Task: estimate the r2SCAN+rVV10 result for a film of Li(110) on Ta2B(001), coincidence cell 3.
Answer: W_sep 2.35 J/m2, closest atomic contact across the interface 2.56 Å and contact potential -2.17 eV

Task: estimate the r2SCAN+rVV10 result for a film of ZnTe(100) on BaMg2P2(10-11).
Answer: W_sep 0.847 J/m2, closest atomic contact across the interface 2.35 Å and interface dipole potential 1.47 eV

Task: estimate the r2SCAN+rVV10 result for a film of MoSe2(0001) on cubic PbTiO3(100).
Answer: W_sep 0.498 J/m2, closest atomic contact across the interface 2.99 Å and interface dipole potential -0.142 eV

Task: estimate the r2SCAN+rVV10 result for a film of Pd(110) on MgB7(010), coincidence cell 3 (remark: this method failed a lab check: work of separation).
Answer: W_sep 3.63 J/m2